When Ba₂Ag₂SeTeF₂ (P4mm, #99) is calculated with HISS+SOC, the calculated E_gap is 2.4 eV.
We ran HSE12s on Si (P21/m) and found that its calculated E_gap is 0.8 eV. Experiment gives Si (Fd-3m) a band gap of 1.11 eV (300 K).